compound & symmetry & case & functional & structural energy difference relative to the P312 form [meV per atom] \\
\hline
CaTcF6 & Fm-3m & - & DFT (PBEsol) & -21.63 \\
SrWF₆ & No. 225 & starting from the Fm-3m structure & DFT (PBEsol) & -23.48 \\